Calculated properties

Formula  Space group  System  Theory  Result
BaO2  Cmce, No. 64  substitutional F impurity at the O site (site 1 of 2), 1 in 16  SevenNet-l3i5 (machine-learned potential)  substitution energy -3.01 eV
Ce2CuO4  I4/mmm, No. 139  -  DFT (PBEsol)  highest spin magnetic moment among all atomic sites 0.617 μB